{"formula": "W3MoSi8", "sg": "Cmmm", "xc": "r2SCAN meta-GGA", "D(E) averaged from about 0.4 eV below to about 0.4 eV above E_F [states/eV per atom]": 0.096}
{"formula": "ordered SbSBr₀.₅I₀.₅", "sg": "Pmn2₁, #31", "case": "freestanding sheet, 2-layer", "xc": "PBE0@PBE", "remark": "doubtful: the step to a band edge, which was taken from another method's bands, may not hold here", "electron affinity (EA) [eV]": 3.45}
{"formula": "ordered Hf₀.₅Ti₀.₅O₂(001)", "sg": "P2/c, #13", "case": "t_film = 7.6 Å", "xc": "GGA-PBEsol", "electron affinity (EA) [eV]": 3.79}
{"formula": "Al3 Ni1 Ru2", "sg": "Cmmm, #65", "xc": "GGA-PBEsol", "cell volume per atom [Å3/atom]": 12.7}